First-principles data

PuSb (space group P4/mmm, no. 123) by PBEsol → DOS near E<sub>F</sub> (about ±0.2 eV) 2.400 states/eV per atom, ⟨v<sub>F</sub>⟩ 1.344 10⁵ m/s, near-E<sub>F</sub> spin polarization 80.87 %, largest atomic spin magnetic moment 5.263 μB; vs experimental value: PuSb (Fm-3m): ordered moment 0.63 μB (for Pu)
TiLi<sub>2</sub>F<sub>6</sub> (space group P4<sub>2</sub>/mnm, no. 136), +1.6% biaxial strain in the (100) plane by r2SCAN → hole effective mass (harmonic mean over directions) 3.723 m0, E<sub>strained</sub> − E<sub>unstrained</sub> 1.219 meV per atom, average in-plane stress (σ<sub>xx</sub> + σ<sub>yy</sub>)/2 (tensile > 0) 1.593 GPa